DFT results

Within r2SCAN, Y$_2$Pt$_2$Sn [#127] is found to have a density of 10.39 g cm⁻³, a crystal binding energy relative to isolated atoms of 5.78 eV atom⁻¹ and a DOS(E$_F$) of 0.44 per eV per atom.

Within r2SCAN+rVV10, LiF·2H$_2$O [#92] is found to have a magnetic moment of 0.00 μB per atom.

CrVO$_3$ [#161] was studied in r2SCAN (remark: the magnetic order is undecided), where its magnetic moment equals 0.20 μB per atom.

WSb$_2$O$_6$ [#42] (gap: HSE06, wavelength: 589, thickness: 500) was studied in r2SCAN+D4 with independent particles and HSE06's gap, at 589 nm, where its index of refraction at λ = 589 nm (if hν is below the direct bandgap) equals 2.33 and its optical birefringence at λ = 589 nm (provided ħω is below the direct bandgap) equals 0.093.

Within PBEsol, Na$_2$LiGaH$_6$ [#225] is found to have a density of 2.19 g cm⁻³.

Within r2SCAN, LiHoO2 [I41/amd] is found to have an E$_f$ of -3.19 eV atom⁻¹.

Within PBEsol, LuAcO$_3$ [#140] is found to have a magnetic moment of 0.00 μB per atom.

Within r2SCAN+U, perovskite YbCrO$_3$ is found to have a maximum local magnetic moment of 2.33 Bohr magnetons and a saturation magnetic polarisation J$_s$ of 0.00 T. Experimentally, it has an ordered moment of 2.8 μB (for Cr, 4.2 K).

Within r2SCAN+rVV10, Y(CO$_3$)(OH)·H$_2$O [#9] is found to have a magnetic moment of 0.00 μB per atom.

Within r2SCAN+rVV10, CsCuO [#63] is found to have an E$_f$ of -1.09 eV atom⁻¹.

Within r2SCAN+U, inverse spinel MgGa2O4 [Imma] (no spin) is found to have an E$_f$ of -2.47 eV atom⁻¹.

Fr$_2$PdBr$_2$Cl$_2$ [#25] was studied in r2SCAN+rVV10, where its volume equals 40.3 Å3/atom.

Na$_2$NiSe$_2$ [#12] was studied in r2SCAN, where its density equals 3.89 g cm⁻³, its energy relative to competing phases equals 30 meV per atom and its crystal binding energy relative to isolated atoms equals 3.24 eV atom⁻¹.

LiV$_2$F$_6$ [#102] was studied in PBE+U, where its E$_f$ equals -3.18 eV atom⁻¹.

Within r2SCAN, TaVGeC [#186] is found to have a volume of 13.0 Å3/atom.

RbFeO$_2$ [#46] was studied in r2SCAN linear response, mean field, where its molecular-field Néel point from a linear-response calculation equals 1613 K.